Compound; Case; Functional; Remark; Total net spin on lithium atoms [electrons]; Total net spin on magnesium atoms [electrons]; Total net spin on oxygen atoms [electrons]
B1 MgO; (Li_Mg–Li_Mg) defect complex, charge 0, spin 1, approx. D2h; r2SCAN on HSE06 geometries; HSE06, which gave the structure, may spread the hole too far; -0.01; -0.04; 2.04